Relaxed structures from a DFT study of these cases:
- an O vacancy with added NH near the interface of orthorhombic Hf0.5Zr0.5O2(100) on amorphous SiO2
- an O vacancy near the interface of orthorhombic Hf0.5Zr0.5O2(100) on amorphous SiO2

They can include metastable forms and reference structures, such as a clean host or a free molecule. Learned potentials proposed many of the starting structures, and made any amorphous part.

A periodic cell (HHf25NO173Si37Zr25, charge +6), relaxed in r2SCAN:
262
Lattice="11.3069 0 0 0.0483 11.343 0 0 0 25.8547" pbc="T T T"
O 11.155 10.291 0.008
O 6.71 1.05 0.119
O 2.81 6.019 0.081
O 9.278 1.842 0.241
O 4.909 7.676 0.151
O 7.23 8.83 0.223
O 0.289 6.746 0.253
O 2.423 10.926 0.346
O 4.827 4.067 0.406
Hf 1.054 4.94 0.831
Zr 2.444 1.831 0.868
Zr 9.097 4.079 0.862
Hf 3.518 9.273 0.941
Zr 4.61 5.853 1.148
Zr 11.268 8.586 1.09
Zr 6.817 10.684 1.211
Hf 5.92 2.742 1.312
Hf 8.208 7.374 1.323
Hf 10.457 0.594 1.387
O 8.788 10.708 1.728
O 4.257 1.554 1.763
O 10.899 3.67 1.801
O 6.555 6.162 1.813
O 1.829 8.434 1.846
O 7.7 3.298 2.404
O 2.039 3.399 2.404
O 5.336 10.098 2.403
O 0.927 1.075 2.467
O 8.883 5.584 2.543
O 9.903 7.902 2.494
O 3.271 5.582 2.615
O 4.161 7.927 2.587
O 6.519 1.006 2.72
O 11.04 10.206 2.661
O 0.71 6.099 2.916
O 5.312 3.92 3.038
O 7.482 8.627 2.952
O 9.793 1.588 3.118
O 3.009 10.709 3.064
Zr 0.273 2.83 3.537
Zr 2.415 7.313 3.504
Zr 4.607 0.495 3.555
Zr 7.04 5.082 3.554
Zr 9.253 9.671 3.626
Hf 3.43 4.05 3.922
Hf 10.293 6.281 3.921
Hf 5.629 8.584 3.879
Hf 1.248 10.87 3.934
Hf 7.962 1.787 3.967
O 5.813 6.51 4.444
O 3.469 1.949 4.468
O 10.328 4.209 4.517
O 1.242 8.765 4.482
O 8.112 11.076 4.54
O 9.585 8.067 5.01
O 5.064 10.324 5.032
O 0.507 1.27 5.09
O 7.327 3.527 5.064
O 2.754 5.79 5.075
O 1.654 3.547 5.177
O 8.442 5.816 5.172
O 3.933 8.071 5.215
O 6.18 1.271 5.303
O 10.694 10.367 5.273
O 4.683 4.216 5.703
O 0.138 6.479 5.723
O 6.964 8.798 5.656
O 9.173 1.969 5.847
O 2.421 11.045 5.766
Zr 2.316 1.788 6.202
Zr 9.122 4.07 6.198
Zr 4.593 6.319 6.155
Zr 0.094 8.594 6.177
Zr 6.874 10.859 6.209
Hf 1.381 5.113 6.546
Hf 8.132 7.408 6.482
Hf 3.651 9.646 6.533
Hf 10.404 0.569 6.574
Hf 5.898 2.862 6.566
O 6.428 6.236 7.107
O 1.93 8.478 7.102
O 4.175 1.694 7.155
O 10.929 3.932 7.228
O 8.691 10.832 7.241
O 3.153 5.638 7.639
O 9.882 7.979 7.621
O 5.41 10.194 7.66
O 0.814 1.131 7.765
O 2.033 3.368 7.806
O 7.675 3.415 7.764
O 8.807 5.669 7.802
O 4.288 7.953 7.841
O 11.111 10.192 7.861
O 6.578 1.112 7.961
O 7.517 8.518 8.317
O 5.317 3.93 8.377
O 0.762 6.242 8.377
O 3.051 10.748 8.404
Zr 4.748 0.584 8.814
O 9.78 1.664 8.786
Zr 6.957 5.237 8.833
Zr 2.505 7.436 8.774
Zr 9.263 9.689 8.818
Zr 0.197 2.894 8.87
Hf 3.484 4.071 9.11
Hf 10.177 6.433 9.091
Hf 5.716 8.629 9.197
Hf 1.237 10.887 9.193
Hf 7.824 2.015 9.328
O 5.62 6.548 9.715
O 1.353 8.847 9.725
O 3.549 1.951 9.791
O 10.52 4.434 9.975
O 2.762 5.794 10.171
O 9.582 8.144 10.193
O 5.112 10.396 10.299
O 8.351 11.288 10.29
O 1.711 3.473 10.37
O 7.215 3.764 10.446
O 8.422 5.979 10.381
O 10.774 10.35 10.39
O 0.56 1.283 10.566
O 6.123 1.41 10.558
O 3.865 8.137 10.612
O 7.046 8.994 10.859
O 4.538 4.197 11.05
O 11.294 6.659 11.011
Hf 10.01 0.682 11.277
O 8.963 2.335 11.293
Hf 1.139 5.131 11.325
O 2.528 11.067 11.278
Zr 2.515 1.75 11.42
Zr 0.14 8.625 11.368
Zr 4.44 6.277 11.451
Zr 6.615 10.925 11.511
Zr 9.005 4.371 11.56
Hf 8.231 7.615 11.79
Hf 5.947 3.047 12.104
O 6.382 6.431 12.131
Hf 3.484 9.43 12.155
O 10.997 4.027 12.454
O 1.716 8.722 12.501
O 4.072 1.58 12.753
O 2.258 6.058 12.753
O 9.803 8.661 12.762
O 8.852 5.968 13.019
O 6.508 1.177 13.115
O 5.033 10.54 13.084
O 9.872 11.196 13.056
O 2.041 3.394 13.236
O 7.523 3.949 13.207
O 4.527 7.659 13.203
O 7.173 8.459 13.39
Si 6.09 7.298 13.546
O 4.816 3.842 13.599
Si 5.074 0.7 13.746
Si 0.479 3.749 13.831
Si 9.941 9.814 13.927
N 0.916 0.459 14.168
O 2.005 0.585 14.215
Si 7.875 5.266 14.188
Si 3.409 3.765 14.333
Si 1.936 6.072 14.382
O 0.189 9.617 14.45
O 2.89 9.674 14.53
O 11.17 2.479 14.56
O 0.594 5.152 14.584
O 6.58 6.179 14.627
O 3.14 5.213 15.005
O 1.645 7.443 15.124
O 8.901 9.742 15.128
Si 1.503 9.021 15.216
H 3.586 9.874 15.173
O 4.823 0.85 15.336
O 3.033 2.607 15.396
O 8.774 5.049 15.496
O 0.209 0.445 16.041
Si 10.972 1.989 16.117
O 9.44 7.49 16.329
O 9.422 1.941 16.432
Si 4.206 2.025 16.375
O 5.169 3.31 16.55
Si 8.951 9.018 16.607
O 1.414 9.593 16.72
Si 9.375 5.923 16.77
O 0.557 2.922 17.05
O 10.801 5.271 17.149
Si 0.245 10.602 17.252
O 7.532 9.122 17.374
O 10.144 9.836 17.357
O 7.53 3.263 17.496
O 3.666 1.52 17.804
Si 8.756 2.333 17.879
Si 6.048 3.723 17.872
Si 11.16 3.99 18.088
O 8.543 5.764 18.106
O 6.034 5.289 18.272
O 0.448 0.204 18.517
O 8.347 0.954 18.565
O 9.869 3.198 18.678
Si 6.907 8.977 18.907
O 5.541 2.772 19.061
Si 7.3 5.942 19.106
O 5.294 9.045 19.136
O 0.862 4.359 19.247
Si 4.207 1.907 19.34
O 7.286 7.508 19.428
O 1.293 6.945 19.617
O 0.574 9.437 19.82
O 7.571 10.135 19.798
Si 8.39 0.13 19.961
Si 0.173 10.974 20.032
O 4.607 0.549 20.076
Si 1.231 5.488 20.326
O 9.931 11.074 20.35
O 3.259 2.741 20.361
O 7.505 5.119 20.47
Si 1.465 8.291 20.502
O 2.992 8.803 20.49
Si 4.597 8.818 20.61
O 2.683 5.206 20.938
O 0.949 0.441 21.12
O 7.867 1.116 21.092
O 5.112 4.381 21.189
O 5.118 7.455 21.314
Si 3.588 3.974 21.408
O 0.173 5.537 21.556
Si 4.655 0.188 21.668
Si 6.593 4.67 21.734
O 5.064 9.969 21.655
O 0.839 8.031 21.982
O 3.235 0.426 22.346
Si 7.185 1.733 22.386
O 7.21 3.336 22.372
Si 1.67 0.658 22.533
O 5.698 1.116 22.481
Si 0.348 6.659 22.717
O 6.47 5.832 22.854
Si 5.422 7.062 22.851
O 3.378 3.708 23.002
O 1.383 2.138 23.126
O 4.05 6.718 23.629
O 10.308 6.721 23.604
O 1.201 10.925 23.645
O 8.053 1.351 23.717
O 1.537 6.298 23.748
O 6.131 8.282 23.68
Si 2.514 2.857 24.063
Si 2.752 6.965 24.575
O 3.32 1.745 24.922
O 2.582 8.487 25.129
Si 7.908 1.868 25.21
Si 10.141 6.415 25.188
Si 5.862 8.704 25.183
Si 1.114 11.11 25.22
O 1.864 3.578 25.431
O 10.65 4.756 25.456
O 7.416 3.371 25.607
O 5.186 10.119 25.615
O 0.585 1.234 25.781
O 8.608 5.87 25.778
O 9.646 7.971 25.792

A periodic cell (HHf25NO173Si37Zr25, charge +3, net moment 1 μB), relaxed in r2SCAN:
262
Lattice="11.3069 0 0 0.0483 11.343 0 0 0 25.8547" pbc="T T T"
O 11.164 10.237 0.022
O 2.824 5.973 0.112
O 6.713 1.004 0.155
O 9.282 1.798 0.238
O 4.909 7.632 0.202
O 7.232 8.793 0.241
O 0.302 6.718 0.28
O 4.843 4.039 0.4
O 2.421 10.884 0.359
Zr 2.421 1.787 0.909
Zr 9.1 4.041 0.892
Hf 1.062 4.913 0.893
Hf 3.522 9.254 1.023
Zr 11.269 8.549 1.137
Zr 4.615 5.8 1.21
Hf 5.906 2.707 1.334
Zr 6.82 10.637 1.262
Hf 10.453 0.554 1.409
Hf 8.207 7.336 1.356
O 8.789 10.674 1.742
O 4.247 1.518 1.771
O 10.904 3.615 1.802
O 6.565 6.13 1.828
O 1.83 8.393 1.869
O 2.029 3.347 2.428
O 7.69 3.251 2.407
O 5.316 10.035 2.419
O 0.927 1.024 2.458
O 8.885 5.541 2.549
O 9.898 7.861 2.518
O 3.229 5.53 2.622
O 4.145 7.874 2.637
O 11.027 10.172 2.691
O 6.49 0.957 2.753
O 0.703 6.057 2.909
O 5.298 3.922 3.015
O 7.476 8.61 2.955
O 2.999 10.663 3.041
O 9.782 1.554 3.105
Zr 4.589 0.445 3.59
Zr 0.266 2.779 3.579
Zr 7.052 5.038 3.591
Zr 2.405 7.274 3.564
Zr 9.254 9.629 3.68
Hf 5.632 8.535 3.927
Hf 7.957 1.746 3.999
Hf 3.432 4.01 3.958
Hf 10.3 6.233 3.955
Hf 1.242 10.824 3.972
O 5.822 6.47 4.446
O 3.496 1.917 4.469
O 10.332 4.171 4.499
O 1.239 8.734 4.499
O 8.114 11.036 4.558
O 9.583 8.021 5.013
O 0.506 1.218 5.055
O 7.307 3.483 5.053
O 2.768 5.747 5.074
O 5.066 10.285 5.051
O 1.675 3.497 5.197
O 8.461 5.757 5.176
O 3.94 8.032 5.257
O 10.702 10.314 5.33
O 6.199 1.223 5.358
O 4.686 4.17 5.71
O 0.184 6.464 5.697
O 6.972 8.763 5.653
O 2.468 11.017 5.74
O 9.175 1.935 5.784
Zr 2.325 1.743 6.248
Zr 9.116 4.011 6.237
Zr 4.597 6.271 6.205
Zr 0.075 8.561 6.25
Zr 6.865 10.816 6.265
Hf 8.147 7.36 6.502
Hf 10.363 0.55 6.643
Hf 5.876 2.806 6.635
Hf 1.394 5.077 6.572
Hf 3.669 9.635 6.589
O 6.439 6.174 7.09
O 1.931 8.518 7.134
O 4.161 1.659 7.217
O 10.958 3.952 7.158
O 8.647 10.785 7.283
O 0.838 1.067 7.637
O 3.162 5.61 7.638
O 9.881 7.909 7.598
O 7.642 3.382 7.732
O 5.434 10.166 7.717
O 8.807 5.621 7.794
O 2.017 3.344 7.856
O 4.311 7.929 7.851
O 11 10.182 7.984
O 6.525 1.112 8.069
O 0.796 6.237 8.329
O 7.516 8.433 8.263
O 5.298 3.932 8.395
O 3.087 10.727 8.423
O 9.76 1.746 8.474
Zr 6.962 5.188 8.843
Zr 2.532 7.399 8.796
Zr 0.191 2.852 8.864
Zr 4.721 0.574 9.008
Zr 9.107 9.674 8.969
Hf 10.238 6.356 9.065
Hf 3.49 3.962 9.212
Hf 5.731 8.628 9.214
Hf 1.222 10.824 9.187
Hf 7.91 1.94 9.369
O 5.686 6.565 9.701
O 1.35 8.771 9.726
O 3.588 1.977 9.895
O 10.418 4.36 9.863
O 9.738 8.068 10.139
O 8.427 0.028 10.205
O 0.567 1.215 10.17
O 2.788 5.763 10.181
O 8.435 5.96 10.347
O 7.272 3.693 10.45
O 5.26 10.314 10.444
O 1.672 3.453 10.489
O 3.908 8.138 10.573
O 7.425 9.131 10.612
O 10.87 10.322 10.639
O 6.231 1.342 10.708
O 4.631 4.286 11.046
O 0.077 6.542 11.03
O 2.583 11.033 11.125
O 9.161 2.296 11.224
Zr 0.225 8.553 11.434
Zr 9.046 4.338 11.522
Hf 1.302 5.114 11.5
Zr 4.468 6.324 11.475
Hf 10.263 0.688 11.567
Zr 2.259 1.628 11.624
Hf 8.311 7.607 11.652
Zr 6.891 10.915 11.671
O 6.431 6.618 12.084
Hf 3.586 9.55 12.107
Hf 5.897 3.062 12.151
O 10.967 4.06 12.446
O 1.849 8.716 12.458
O 4.133 1.736 12.721
O 2.552 6.182 12.73
O 9.818 8.488 12.746
N 0.519 1.046 12.826
O 9.154 10.954 12.903
O 8.895 5.993 12.959
O 7.154 8.774 13.11
O 5.088 10.661 13.079
O 7.462 4.061 13.196
O 4.59 7.836 13.195
O 6.538 1.308 13.268
O 1.999 3.67 13.28
Si 6.164 7.553 13.45
O 1.568 0.972 13.558
O 4.764 4.048 13.611
Si 5.056 0.813 13.735
Si 9.738 9.73 13.832
Si 0.419 3.962 13.868
Si 7.886 5.388 14.126
O 0.041 9.765 14.194
O 0.575 5.514 14.311
Si 2.022 6.311 14.313
O 2.791 10.041 14.31
Si 3.365 3.945 14.363
O 6.725 6.488 14.555
O 11.095 2.847 14.748
O 1.732 7.726 14.935
Si 1.426 9.308 14.938
H 3.293 10.542 14.97
O 3.054 5.367 15.103
O 8.835 9.549 15.133
O 4.705 0.904 15.328
O 2.998 2.767 15.401
O 8.718 5.12 15.478
O 0.133 0.491 15.952
Si 10.994 2.012 16.128
Si 4.13 2.097 16.348
O 9.43 1.988 16.48
O 9.559 7.454 16.458
O 1.344 9.692 16.507
O 5.161 3.333 16.567
Si 9.002 8.969 16.647
Si 9.388 5.876 16.782
O 10.778 5.12 17.113
Si 0.224 10.7 17.121
O 0.579 2.795 17.215
O 10.134 9.9 17.339
O 7.577 9.042 17.425
O 7.521 3.276 17.537
O 3.611 1.588 17.794
Si 8.743 2.329 17.903
Si 6.033 3.722 17.887
Si 11.144 3.903 18.144
O 8.564 5.728 18.134
O 6.036 5.29 18.302
O 0.528 0.14 18.483
O 8.265 0.958 18.576
O 9.834 3.166 18.772
Si 6.942 8.929 18.942
O 5.511 2.781 19.08
Si 7.321 5.91 19.129
O 5.325 8.993 19.159
Si 4.169 1.916 19.324
O 0.821 4.356 19.3
O 7.316 7.468 19.497
O 1.298 6.926 19.661
O 7.59 10.103 19.827
O 0.556 9.399 19.885
Si 8.392 0.117 19.95
O 4.559 0.539 20.045
Si 0.201 10.954 19.98
O 9.954 11.1 20.273
O 3.243 2.729 20.387
Si 1.221 5.473 20.367
O 7.505 5.072 20.489
Si 1.474 8.274 20.541
O 3.004 8.786 20.503
Si 4.61 8.795 20.625
O 2.677 5.184 20.974
O 0.94 0.418 21.112
O 7.891 1.066 21.129
O 5.103 4.357 21.238
Si 3.576 3.948 21.447
O 5.115 7.441 21.354
Si 4.632 0.182 21.638
O 0.174 5.525 21.604
O 5.076 9.971 21.64
Si 6.593 4.641 21.757
O 0.879 8.005 22.032
O 3.219 0.394 22.336
O 5.673 1.124 22.439
Si 7.178 1.702 22.396
O 7.218 3.305 22.385
Si 1.652 0.628 22.533
Si 0.371 6.64 22.769
O 6.485 5.814 22.867
Si 5.422 7.034 22.888
O 3.358 3.67 23.034
O 1.371 2.106 23.134
O 10.325 6.707 23.642
O 8.011 1.304 23.739
O 4.059 6.665 23.661
O 6.115 8.257 23.718
O 1.197 10.893 23.65
O 1.558 6.264 23.787
Si 2.494 2.815 24.1
Si 2.771 6.932 24.627
O 3.298 1.693 24.937
Si 7.899 1.825 25.238
Si 10.151 6.383 25.228
O 2.607 8.455 25.16
Si 5.849 8.666 25.233
Si 1.117 11.064 25.234
O 1.856 3.538 25.465
O 10.661 4.732 25.484
O 7.416 3.331 25.617
O 5.181 10.084 25.652
O 0.577 1.188 25.779
O 8.613 5.834 25.793
O 9.65 7.934 25.823

A periodic cell (HHf25NO173Si37Zr25, charge +4), relaxed in r2SCAN:
262
Lattice="11.3069 0 0 0.0483 11.343 0 0 0 25.8547" pbc="T T T"
O 11.159 10.248 0.028
O 6.709 1.008 0.149
O 2.815 5.981 0.107
O 9.277 1.802 0.246
O 4.908 7.638 0.191
O 7.229 8.8 0.24
O 0.294 6.72 0.275
O 4.835 4.041 0.409
O 2.42 10.892 0.364
Zr 2.424 1.796 0.9
Zr 9.095 4.044 0.886
Hf 1.055 4.913 0.876
Hf 3.516 9.248 0.996
Zr 11.261 8.552 1.129
Zr 4.608 5.809 1.196
Hf 5.907 2.708 1.331
Hf 8.202 7.339 1.346
Zr 6.812 10.643 1.254
Hf 10.449 0.559 1.413
O 8.783 10.68 1.746
O 4.244 1.524 1.778
O 10.898 3.624 1.81
O 6.558 6.131 1.827
O 1.822 8.402 1.866
O 7.687 3.258 2.412
O 2.026 3.356 2.426
O 5.31 10.052 2.42
O 0.92 1.033 2.477
O 8.881 5.545 2.549
O 9.89 7.867 2.514
O 3.236 5.541 2.627
O 4.143 7.883 2.621
O 6.494 0.965 2.749
O 11.021 10.175 2.693
O 0.699 6.066 2.916
O 5.296 3.912 3.029
O 7.468 8.613 2.953
O 9.779 1.557 3.121
O 2.99 10.674 3.071
Zr 2.4 7.284 3.549
Zr 4.583 0.458 3.585
Zr 0.262 2.784 3.574
Zr 7.043 5.043 3.58
Zr 9.244 9.636 3.669
Hf 10.292 6.24 3.947
Hf 5.621 8.547 3.913
Hf 7.951 1.75 3.997
Hf 3.423 4.014 3.951
Hf 1.231 10.833 3.976
O 5.811 6.478 4.444
O 3.475 1.919 4.483
O 10.325 4.172 4.515
O 1.225 8.736 4.503
O 8.103 11.042 4.561
O 9.577 8.027 5.011
O 0.492 1.23 5.093
O 7.305 3.488 5.064
O 2.753 5.755 5.079
O 5.054 10.294 5.055
O 1.66 3.505 5.198
O 8.447 5.762 5.168
O 3.926 8.041 5.243
O 6.18 1.233 5.346
O 10.684 10.327 5.333
O 6.96 8.77 5.65
O 4.673 4.176 5.713
O 0.154 6.457 5.716
O 9.158 1.931 5.825
O 2.436 11.022 5.765
Zr 2.307 1.752 6.247
Zr 9.112 4.019 6.227
Zr 4.587 6.28 6.183
Zr 0.067 8.569 6.24
Zr 6.855 10.825 6.249
Hf 8.134 7.363 6.481
Hf 5.874 2.818 6.618
Hf 1.381 5.08 6.569
Hf 3.653 9.638 6.575
Hf 10.362 0.547 6.656
O 6.425 6.171 7.084
O 1.923 8.502 7.128
O 4.156 1.659 7.208
O 10.942 3.935 7.198
O 8.64 10.78 7.29
O 3.155 5.613 7.645
O 9.863 7.927 7.604
O 0.823 1.085 7.713
O 5.422 10.168 7.712
O 7.642 3.387 7.751
O 8.801 5.626 7.784
O 4.298 7.929 7.841
O 2.013 3.35 7.854
O 6.525 1.108 8.042
O 11.017 10.178 7.969
O 0.788 6.237 8.341
O 7.5 8.409 8.252
O 5.296 3.925 8.398
O 3.069 10.73 8.418
O 9.752 1.709 8.585
Zr 6.954 5.205 8.835
Zr 2.52 7.412 8.79
Zr 0.184 2.858 8.889
Zr 9.114 9.642 8.927
Zr 4.71 0.581 8.953
Hf 10.224 6.343 9.058
Hf 3.481 4.021 9.179
Hf 5.718 8.613 9.194
Hf 1.218 10.844 9.212
Hf 7.85 1.978 9.367
O 5.653 6.553 9.701
O 1.359 8.799 9.736
O 3.562 1.996 9.861
O 10.398 4.358 9.883
O 9.722 8.049 10.137
O 8.362 0.029 10.25
O 2.787 5.791 10.189
O 0.547 1.206 10.328
O 8.419 5.971 10.352
O 5.221 10.312 10.411
O 1.674 3.482 10.466
O 7.229 3.732 10.459
O 3.893 8.145 10.59
O 7.396 9.128 10.58
O 10.807 10.303 10.572
O 6.161 1.362 10.665
O 0.079 6.546 11.028
O 4.586 4.27 11.071
O 2.616 11.071 11.117
O 9.059 2.334 11.261
Hf 10.053 0.649 11.433
Zr 0.195 8.548 11.408
Zr 9.041 4.37 11.54
Hf 1.31 5.132 11.507
Zr 4.462 6.332 11.486
Zr 2.422 1.728 11.575
Zr 6.753 10.874 11.623
Hf 8.302 7.634 11.653
Hf 5.929 3.08 12.148
O 6.423 6.662 12.083
Hf 3.522 9.539 12.125
O 10.98 4.118 12.472
O 1.791 8.729 12.479
N 0.506 1.403 12.625
O 9.805 8.568 12.726
O 4.124 1.735 12.778
O 2.551 6.176 12.761
O 8.896 6.044 12.964
O 9.423 11.064 13.048
O 7.115 8.847 13.07
O 5.041 10.662 13.072
O 1.266 0.606 13.165
O 6.54 1.278 13.219
O 7.474 4.103 13.198
O 4.571 7.856 13.204
O 2.056 3.64 13.273
Si 6.153 7.606 13.445
O 4.818 4.023 13.625
Si 5.078 0.799 13.759
Si 0.468 3.931 13.869
Si 9.815 9.73 13.906
Si 7.889 5.435 14.135
Si 3.419 3.907 14.375
O 0.635 5.451 14.398
Si 2.07 6.267 14.367
O 0.068 9.623 14.359
O 2.778 10.041 14.372
O 6.738 6.553 14.548
O 11.181 2.723 14.665
O 1.838 7.679 15.015
H 3.367 10.435 15.031
O 3.127 5.322 15.119
Si 1.478 9.245 15.066
O 8.813 9.53 15.13
O 4.771 0.881 15.351
O 3.035 2.703 15.379
O 8.713 5.147 15.483
O 0.251 0.46 15.952
Si 11.056 1.97 16.107
O 9.491 1.933 16.448
Si 4.165 2.071 16.364
O 9.565 7.462 16.483
O 5.175 3.322 16.57
O 1.405 9.651 16.627
Si 9.003 8.977 16.657
Si 9.4 5.883 16.797
O 10.794 5.122 17.088
O 0.621 2.821 17.153
Si 0.262 10.688 17.156
O 10.15 9.915 17.313
O 7.584 9.059 17.435
O 7.553 3.225 17.491
O 3.638 1.564 17.802
Si 8.785 2.289 17.867
Si 6.078 3.692 17.881
Si 11.171 3.902 18.11
O 8.6 5.704 18.157
O 6.082 5.256 18.298
O 0.495 0.175 18.504
O 8.318 0.924 18.559
O 9.872 3.139 18.724
Si 6.945 8.928 18.951
O 5.554 2.749 19.074
Si 7.346 5.898 19.14
O 5.328 8.985 19.163
Si 4.202 1.902 19.332
O 0.836 4.349 19.277
O 7.328 7.46 19.485
O 1.291 6.92 19.646
O 7.584 10.104 19.84
O 0.576 9.408 19.858
Si 8.4 0.11 19.956
Si 0.196 10.955 19.999
O 4.578 0.527 20.058
O 9.951 11.07 20.314
O 3.269 2.727 20.377
Si 1.223 5.465 20.353
O 7.525 5.073 20.508
Si 1.471 8.268 20.525
O 3.006 8.765 20.502
Si 4.609 8.781 20.626
O 2.678 5.179 20.963
O 0.944 0.416 21.124
O 7.892 1.089 21.107
O 5.113 4.365 21.222
O 5.123 7.426 21.35
Si 3.588 3.951 21.434
O 0.175 5.515 21.59
Si 4.641 0.167 21.65
O 5.066 9.951 21.652
Si 6.598 4.639 21.764
O 0.861 8.003 22.012
O 3.228 0.396 22.346
Si 7.186 1.697 22.393
O 7.208 3.3 22.4
Si 1.661 0.628 22.539
O 5.691 1.096 22.453
Si 0.361 6.636 22.75
O 6.481 5.805 22.881
Si 5.424 7.029 22.886
O 3.372 3.673 23.025
O 1.38 2.108 23.139
O 10.318 6.7 23.631
O 8.028 1.303 23.736
O 4.056 6.671 23.659
O 6.121 8.254 23.712
O 1.201 10.897 23.659
O 1.549 6.268 23.776
Si 2.506 2.823 24.091
Si 2.762 6.933 24.613
O 3.308 1.707 24.941
Si 7.9 1.826 25.232
Si 10.145 6.385 25.216
O 2.598 8.457 25.153
Si 5.852 8.67 25.221
Si 1.114 11.072 25.239
O 1.858 3.545 25.457
O 10.655 4.73 25.481
O 7.413 3.332 25.617
O 5.179 10.086 25.645
O 0.577 1.196 25.791
O 8.608 5.836 25.791
O 9.645 7.937 25.815
